First-principles data

Crystal & Space group & Functional & Result \\
\hline
Ti$_3$Mg$_2$ & R$\bar{3}$m & HSE06 & net moment 0.5 μB/atom \\
Cs$_2$N$_3$I & P4/mbm & r2SCAN & mean electron mass 0.65 m_e \\
Pb$_6$Se$_3$S$_2$ & C2/m & PBEsol & transverse speed of sound in a polycrystal 1.431 km/s; elastic Debye temperature 156.3 K \\
CaYB4 & P6/mmm & r2SCAN & volume 12 Å³/atom \\